{"formula": "beta-Si3N4", "sg": "P63/m", "case": "interstitial Ir, charge 0, spin 1/2, about C1 symmetry, nucleus: Ir with 3 N at 2.23 to 2.43 Å and 1 Si at 2.34 Å, part of the defect and with the most spin", "xc": "PBEsol on HSE06 geometries", "remark": "transition-metal guests' couplings missed their lab check; the orbital term is left out, and may be large; the isotropic part lacks core polarization", "anisotropic ¹⁹³Ir hyperfine constant b (A∥ = a + 2b) [MHz]": -15.2}
{"formula": "pristine platinum (111) substrate", "case": "surface Pt atom (bonded to 9 Pt, and to Si of the adsorbate; 0.1 Å above the adsorbate-free surface's top heavy atom) beside reacted Si2H6 (split into 2 × SiH (on Pt) and 4 × H (on Pt)), surface coverage 0.94 nm⁻²", "xc": "r²SCAN+rVV10", "remark": "other products may be lower", "Pt-Pt bond length (min) [angstrom]": 2.65, "Pt-Pt bond length (max) [angstrom]": 2.97, "distance from surface Pt to the bonded Si atom of the adsorbate [angstrom]": 2.25}
{"formula": "HfZrO4", "sg": "Pc", "case": "Sr on Hf's site next to W on Hf's site, polar orthorhombic phase, Hf and Zr in alternate (001) planes, charge -2, spin 1, about C1 symmetry, nucleus: O with 1 W at 2.07 Å, 1 Hf at 2.13 Å and 1 Zr at 2.15 Å, 2.07 Å from the atom with the most spin", "xc": "PBEsol on HSE06 geometries", "a_iso(¹⁷O) [MHz]": 2.50, "axial component of the ¹⁷O hyperfine tensor, (A∥ − A_iso)/2 [MHz]": 1.78, "Voronoi spin population of the atom [electrons]": 0.069}
{"formula": "amorphous Ga-Zn-O with Ga:Zn = 5:1", "case": "O atom (bonded to 2 Ga and 1 Zn; 2.78 Å from the defect) at an O vacancy with one H 2.2 Å away (charge -1; as H on metal; the missing O was bonded to 2 Ga and 1 Zn; the metals nearest to the vacant site are Ga at 1.4 Å, Ga at 1.6 Å, Zn at 2.4 Å, Ga at 2.7 Å and Zn at 3.1 Å)", "xc": "DFT-r2SCAN", "remark": "such values missed their lab check; a learned potential made the glass; metals trap two of the electrons", "¹⁷O quadrupole coupling C_Q (eQV_zz/h) [MHz]": 5.88, "electric field gradient asymmetry parameter": 0.45}
{"formula": "C on O's site with added H near the interface of amorphous SiO2 on β-Ga2O3(-201)", "case": "3.2 Å into β-Ga2O3 from interface 1", "xc": "DFT-r2SCAN", "remark": "one site in one model; includes a wider rearrangement of the stack; an unsure charge correction; its depth differs with its charge; the passivant doesn't stay bonded at the defect; not checked against measurements", "binding energy (positive if bound) relative to a free H atom (Fermi level at the VBM of β-Ga2O3) [eV]": 6.77}
{"formula": "In_As near the HfO2/InAs(001) interface with In termination of the InAs", "case": "5.0 Å into the InAs from interface 2, the lower cation-terminated (001) face of InAs against HfO2, at a site bonded to 4 In", "xc": "TASK", "remark": "one site in one model; the same calculation in HSE06 missed its lab check", "effective electron correlation energy, U_eff, of the defect in charge state +1 [eV]": 0.35, "effective electron correlation energy, U_eff, of the defect in charge state 0 [eV]": 0.28, "effective electron correlation energy, U_eff, of the defect in charge state -1 [eV]": 0.35}
{"formula": "Si(110), with one H on each top Si atom", "case": "F atom (in F2HN, which has no bond to the surface; bonded to N; one of 2 alike) of reacted NF3 (split into F2HN (with H from the slab, with no bond to the surface) and F (on Si)), coverage 0.80 per nm²", "xc": "r²SCAN ΔSCF on r²SCAN+rVV10 geometries", "remark": "other products may be lower; less sure, as electrons probably drifted into a level that the hole pulls down", "E_B(F 1s) (adsorbate-free surface E_vac = 0, calibrated to one experimental line) [eV]": 692.24}
{"formula": "hydroxylated monoclinic ZrO2(-111), with 4.5 bridging OH per nm²", "case": "surface Zr atom (bonded to 6 O, and to Cl of the adsorbate; 1.6 Å below the adsorbate-free surface's top heavy atom; one of 2 alike) beside the adsorbed product of the step O-H* + BCl3 → O-BCl2* + HCl, coverage 0.75 per nm²", "xc": "HSE06 ΔSCF on r²SCAN+rVV10 geometries", "remark": "its lab check passed, but had no case like this; the product may have lower forms; less sure for a transition metal in a compound", "E_B(Zr 3d5/2) − E_B(substrate Zr 3d5/2) [eV]": 0.07}